Compound  Case  Method  Remark  Lattice parameter (armchair) [Å]  Zigzag lattice parameter azz [Å]  Thickness between the outermost atomic planes [Å]  Polar metal displacement (armchair direction) [Å]  2D in-plane polarization Pin [pC/m]  Cation effective charge over the full polar displacement [e]
single layer of SnS-type SnS  with -1% biaxial strain applied, after relaxing an initially polar structure  r²SCAN  not checked against measurements  4.440  3.907  2.97  0.481  380  4.3
monolayer SnTe (SnS type)  with -1% biaxial strain applied, after relaxing an initially polar structure  r²SCAN  not checked against measurements  4.643  4.460  3.04  0.242  247  6.6
an SnS-type monolayer of SnSe  at +2% strain along the zigzag axis with the other axis held, relaxed from a polar start  LDA  not checked against measurements; the polar form is unstable; another form is lower than the polar one  4.197  4.282  2.69  0.067  65  5.4
monolayer GeSe (SnS type)  with -2% biaxial strain applied, after relaxing an initially polar structure  LDA  not checked against measurements  3.945  3.834  2.67  0.166  240  6.8